Computed values

hydroxylated hexagonal La2O3(0001), with 10.0 OH per nm², etch step HBr(g) → Br (on 2 La) + H (on 1 OH) (HBr splitting its H-Br bond, starting over La and O), computational cell spanning 1.20 nm² in the surface plane
functional: r2SCAN+rVV10
remark: the surface has many forms, and lower ones may exist; the surface is metastable, as it has a lower form
zero-point term in the energy of reaction, referenced to the separated reactants: 0.15 eV

amorphous phase of GeO2, reaction Ge-O + HBr → Ge-Br + H-O of one molecule with one Ge-O bond, one bond selected for low E_TS, r = 1.74 Å, CN(attacked Ge) = 4 O, CN(leaving O) = 2 Ge, θ(Ge–O–Ge) = 131°
functional: r2SCAN+rVV10
remark: a learned potential made the glass; the attacked bond doesn't fully break
ZPE correction to the reaction energy (from the gas-phase molecule and pristine glass): 0.13 eV